- Si(001)-(2×1):H, reaction Si2H6(g) + H* → Si2H5* + H2(g) (exchange with a surface group; the molecule's Si atom gives one of its own H atoms to the leaving group, and takes the surface's) at a surface Si atom, 2.36 nm² cell: RPBE//r2SCAN+rVV10 (remark: not checked against measurements) surface reaction barrier from the adsorbed reactant, E_act 1.91 eV, apparent barrier referenced to separated reactants 2.30 eV, reverse activation energy from the adsorbed products 2.05 eV, energetic span δE, max(E_j − E_i) with state j after state i, desorption included 2.30 eV
- SiCl2N(CH3)2 adsorbate on NiSi2(111), Si-terminated: optB88-vdW//rev-vdW-DF2 (remark: the same calculation in rev-vdW-DF2 missed its lab check) ΔE_f (references: CH4(g), NH3(g), SiH4(g), HCl(g), H2(g)) -1.43 eV